Computed values

Task: estimate the r2SCAN+rVV10 result for monoclinic Tl₂GeS₄ [P2₁/c].
Answer: maximum acousto-optical figure of merit n⁶p²/(ρv³) for longitudinal sound waves 625.59 10⁻¹⁵ s³/kg, largest Brillouin scattering figure of merit n⁷p²/ρv 4009.8 10⁻⁹ m² s/kg, pressure derivative of the average refractive index (dn/dP) 107.75 10⁻³ per GPa and highest photoelastic stress coefficient 78.1 per TPa